First-principles data

formula; space group; system; method; remark; result
tetragonal calcium zirconium oxide Ca2ZrO4; No. 139; -; MS1; -; harmonic mean of the directional hole effective masses 1.452 m_0
orthorhombic KCO2H; No. 63; -1% equibiaxial strain in (100); r2SCANh; doubtful: the result may owe much to the strain of another method's geometry; strong-absorption onset (α = 10 μm⁻¹) 7.039 eV
rhombohedral HgZnSSe; No. 160; -; Stillinger-Weber (force field); -; bulk modulus 68 GPa
tetragonal intermetallic BaRhCoSn2; No. 129; -; SevenNet-l3i5 (machine-learned potential); without LO-TO splitting; top zone-centre optical mode 191 cm-1
orthorhombic Rb3TlNa2Li2Te4; No. 42; -; PET-OMat-S (machine-learned potential); without LO-TO splitting; top zone-centre optical mode 255 cm-1
HfZrTa4Mo2C6; Pm; -; r²SCAN; -; E_f -0.60 eV/atom
rhombohedral intermetallic AgSn; No. 166; -; revTPSS; -; "N(E) within ~0.2 eV of EF 0.320 states/eV per atom; Fermi-surface average of vF 12.99 10⁵ m/s; relative energy E_rel vs. the CsCl-type polymorph -46.05 meV per atom"
cubic CaGeBr6; No. 225; -; HSE12; -; calculated energy band gap 1.33 eV